Relaxed structures from a DFT study of the reaction N-H* + Ti(NMe2)4 → N-Ti(NMe2)3* + HNMe2 (first ligand exchange) on GaN(10-10), with one NH2 on each top Ga and one H on each top N

They can include metastable forms, forms that only their symmetry keeps from distorting, and reference structures, such as a clean host or a free molecule. Many lattices were held, and may come from another functional. Learned potentials proposed many of the starting structures, and made any amorphous part.

A slab (6 C, 48 Ga, 53 H, 63 N and 1 Ti atoms), relaxed in r2SCAN+rVV10 with the first 72 atoms held:
171
Lattice="10.8451 0 0 -4.9375 9.0948 0 0 0 32.5" pbc="T T F"
H 2.153 0.94 6
H 4.947 2.454 6.001
H 7.739 3.969 6
H -0.313 5.485 6.001
H 2.476 7.003 6
H 5.271 8.517 6.001
H 4.32 0.944 6.148
H 7.113 2.458 6.148
H -0.94 3.975 6.149
H 1.854 5.49 6.149
H 4.644 7.007 6.148
H -3.407 8.523 6.148
N 1.445 0.383 6.471
N 4.237 1.899 6.471
N 7.03 3.414 6.471
N -1.023 4.93 6.472
N 1.769 6.446 6.472
N 4.561 7.962 6.471
H 8.385 1.216 7.479
H 0.332 2.733 7.479
H 3.125 4.248 7.479
H 5.918 5.764 7.479
H -2.135 7.279 7.479
H 0.656 8.796 7.479
Ga 1.394 0.711 8.309
Ga 4.186 2.227 8.309
Ga 6.979 3.743 8.309
Ga -1.074 5.258 8.309
Ga 1.718 6.775 8.31
Ga 4.51 8.29 8.309
N 8.537 0.934 8.448
N 0.484 2.45 8.448
N 3.276 3.966 8.448
N 6.068 5.481 8.448
N -1.985 6.997 8.448
N 0.807 8.513 8.448
Ga 6.809 0.778 9.312
N 3.084 0.95 9.274
Ga -1.244 2.294 9.312
N 5.876 2.466 9.274
Ga 1.548 3.81 9.312
N 8.668 3.982 9.274
Ga 4.341 5.326 9.312
N 0.615 5.498 9.275
Ga -3.712 6.841 9.312
N 3.407 7.013 9.274
Ga -0.92 8.357 9.312
N 6.199 8.529 9.274
N 7.122 0.198 11.128
Ga 2.79 1.514 11.105
N -0.93 1.714 11.127
Ga 5.582 3.03 11.106
N 1.862 3.23 11.127
Ga 8.374 4.546 11.106
N 4.654 4.745 11.127
Ga 0.321 6.062 11.106
N -3.399 6.261 11.127
Ga 3.113 7.577 11.106
N -0.607 7.777 11.128
Ga 5.905 9.093 11.105
Ga 5.421 0.001 12.048
N 1.697 0.198 12.031
Ga 8.213 1.517 12.048
N 4.489 1.714 12.031
Ga 0.16 3.033 12.048
N 7.282 3.229 12.032
Ga 2.952 4.549 12.048
N -0.771 4.745 12.032
Ga 5.745 6.064 12.048
N 2.021 6.261 12.031
Ga -2.309 7.58 12.048
N 4.813 7.777 12.031
Ga 1.396 0.759 13.868
N 8.515 0.957 13.883
Ga 4.187 2.277 13.868
N 0.459 2.47 13.883
Ga 6.98 3.789 13.869
N 3.255 3.988 13.878
Ga -1.074 5.305 13.866
N 6.048 5.502 13.88
Ga 1.717 6.826 13.866
N -2.006 7.019 13.879
Ga 4.51 8.339 13.866
N 0.787 8.538 13.882
Ga 6.816 0.76 14.815
N 3.096 0.96 14.795
Ga 9.605 2.271 14.817
N 5.886 2.475 14.798
Ga 1.554 3.789 14.802
N -2.164 3.988 14.797
Ga 4.348 5.303 14.805
N 0.626 5.505 14.789
Ga 7.139 6.821 14.805
N 3.42 7.021 14.79
Ga -0.915 8.337 14.805
N -4.635 8.537 14.795
Ga -0.006 0.021 16.617
N 7.111 0.207 16.646
Ga 2.785 1.537 16.617
Ga 5.578 3.05 16.622
N 1.855 3.232 16.634
Ga -2.475 4.566 16.619
N 4.642 4.743 16.637
Ga 0.312 6.088 16.608
N 7.436 6.261 16.637
Ga 3.103 7.607 16.608
N -0.623 7.779 16.635
N 9.901 1.713 16.656
N 1.716 0.181 17.498
N 4.51 1.691 17.511
N 7.304 3.211 17.506
N -0.749 4.727 17.501
N 2.037 6.248 17.485
N 4.832 7.756 17.496
Ga 8.222 1.488 17.634
Ga 0.175 2.999 17.606
Ga 2.948 4.527 17.596
Ga 5.752 6.026 17.598
Ga -2.308 7.551 17.6
Ga 0.49 9.05 17.618
H 1.524 0.567 18.433
H 7.108 3.607 18.434
H -0.923 5.095 18.443
H 1.836 6.634 18.418
H 4.648 8.124 18.435
H 4.342 2.05 18.456
N 0.511 2.312 19.332
N 6.052 5.328 19.328
N 0.791 8.302 19.323
N 8.361 0.818 19.401
N 3.251 3.946 19.371
N -2.012 6.917 19.358
H 2.797 9.09 19.372
H 2.623 3.183 19.62
H 5.258 4.741 19.595
H -2.693 6.198 19.598
H 0.029 7.669 19.571
H -0.295 1.776 19.653
H 0.617 3.046 20.027
H 3.103 4.673 20.066
H 6.146 6.031 20.054
H -2.087 7.633 20.076
H 0.915 8.954 20.099
H 6.014 2.717 20.321
H 4.329 7.371 20.594
H 7.922 3.916 20.658
H 4.593 1.763 20.767
H -1.26 4.515 20.766
C 5.518 2.218 21.16
Ti 8.254 1.122 21.282
C -2.056 3.992 21.324
C 4.45 7.419 21.679
N 6.378 1.227 21.767
N 9.231 2.695 21.781
H 5.206 3.005 21.869
H 5.509 7.224 21.918
H 3.863 6.597 22.124
H 0.362 3.328 22.175
H -2.345 4.651 22.161
N 4.025 8.702 22.174
H -0.145 9.048 22.335
C -0.473 2.792 22.658
C 5.674 0.46 22.768
H -0.108 1.801 22.937
H 1.381 8.785 23.197
H 5.303 1.096 23.589
H -0.711 3.348 23.581
C 4.097 8.808 23.615
H 8.666 0.691 23.952
H 5.13 8.699 23.981
H 3.488 8.036 24.111
